When Ca5Al2Sb6 (No. 55) is calculated with r²SCAN+rVV10, the net moment is 0.00 μB/atom.
We ran HSE06 on RbSeS4 (No. 2) and found that its theoretical least direct gap is 1.81 eV.
When Ba3Sc2O5Te (P4/mmm) is calculated with AFQMC on cohesion (against r²SCAN), the correction by AFQMC to the cohesive energy is -0.13 eV per atom.
We ran derived from the RPA on the spins' coupling (on r²SCAN+U's orbitals) on Rb2TcCl6 (No. 225) and found that its lead of the best antiparallel order over parallel spins by the RPA is 5 meV per magnetic atom.